DFT results

We ran PET-MAD-S 1.6 (machine-learned potential) on Al3BAs4 [Cm, monoclinic] and found that its heat of formation is -0.35 eV/atom.
We ran PBEsol on neutral Ar at an interstitial site in silicon dioxide [Cmc21, orthorhombic] (oxygen-rich, 24 atoms/cell) and found that its E_f is 0.21 eV.
When a (001) slab of LaAl3O6 [C2/c, monoclinic] (5.4 Å thin film) is calculated with r²SCAN, the theoretical energy gap is 4.29 eV.
When a B-for-Al substitution (next to 2 As and 2 Sb) in GaAl4As4Sb [F222, orthorhombic] (on 1 of 12 sublattice sites) is calculated with HSE06, the theoretical widest gap in the density of states around EF is 1.452 eV and the theoretical energy separation between the highest filled and lowest empty states is 1.452 eV.